Formula  Symmetry  Functional  Result
GaMg3Sr2  #166  r²SCAN  unscreened Drude plasma frequency ħω_p 4.38 eV; minimum unscreened plasma energy over polarizations 4.06 eV; lowest plasmon energy 10.31 eV; −ε1/ε2 at 633 nm 0.98; solar absorptance of an opaque sample 29 %; daylight transmission at 10 nm thickness 41 %
FeIrS4  #14  r²SCAN  mean Fe Bader volume 9.2 Å^3; mean Ir Bader volume 14.8 Å^3; mean S Bader volume 15.4 Å^3
C17H13FO2  P-1  r2SCAN+rVV10  zz component of the F electric-field-gradient tensor in its principal axis system 27.3 ×10²¹ V/m²; quadrupole asymmetry parameter for fluorine 0.18
InRuSc3  #69  r²SCAN  plasma frequency 2.52 eV; Fermi-surface rms average of vF 3.06 ×10⁵ m/s; product of resistivity and mean free path 25.0 ×10⁻¹⁶ Ω m²; lowest Drude plasma frequency 2.34 eV; maximum plasma frequency 2.68 eV; figure of merit ρλ along the optimal transport axis 23.5 ×10⁻¹⁶ Ω m²
AsPtYb  #194  r²SCAN  zz component of the As electric-field-gradient tensor in its principal axis system -9.23 ×10²¹ V/m²; quadrupole asymmetry parameter for arsenic 0.01; modulus of the arsenic nuclear quadrupole coupling e²Qq/h 69.4 MHz; highest zero-field quadrupole resonance frequency of the As nuclei 34.7 MHz
CuIr3Y4  #123  r²SCAN  mean Y Bader volume 14.3 Å^3; mean Ir Bader volume 27.8 Å^3; mean Cu Bader volume 20.5 Å^3
CoFeO5Y  #14  r2SCAN+U  mean Y Bader volume 12.0 Å^3; mean Co Bader volume 6.7 Å^3; mean Fe Bader volume 8.5 Å^3; mean O Bader volume 12.0 Å^3
BaBe2Cl8Mn  #148  r2SCAN+U  computed Eg 4.7 eV
Mg14NiCoO16  P4/mmm  r2SCAN+U  hull distance 1 meV per atom; volumetric mass density 3.98 g cm⁻³
GeSe3Ti  #62  r2SCAN+rVV10  single-crystal elastic constant C11 36.5 GPa; single-crystal elastic constant C12 20.5 GPa; single-crystal elastic constant C13 16.6 GPa; single-crystal elastic constant C22 104 GPa; single-crystal elastic constant C23 14.9 GPa; single-crystal elastic constant C33 30.9 GPa
GdIn3  #221  r²SCAN  mean Gd Bader volume 19.6 Å^3; mean In Bader volume 26.6 Å^3
BaC2MnO6  #148  r2SCAN+U  zz component of the Ba electric-field-gradient tensor in its principal axis system 2.12 ×10²¹ V/m²; quadrupole asymmetry parameter for barium 0.00; modulus of the barium nuclear quadrupole coupling e²Qq/h 12.1 MHz; highest zero-field quadrupole resonance frequency of the Ba nuclei 6.04 MHz; zz component of the Mn electric-field-gradient tensor in its principal axis system -0.18 ×10²¹ V/m²; quadrupole asymmetry parameter for manganese 0.09